| Formula | Functional | Mean linear thermal expansivity at 300 K calculated with the PBEsol functional [10⁻⁶/K] | Linear thermal expansivity α averaged from 300 K to 1000 K using the PBEsol functional [10⁻⁶/K] | GGA-PBEsol mean Grüneisen coefficient at 300 K | PBEsol thermal pressure coefficient at 300 K [MPa/K] |
|---|---|---|---|---|---|
| ilmenite-type SnMgO3 | PBEsol, quasi-harmonic to first order | 8.1 | 9.8 | 1.25 | 3.47 |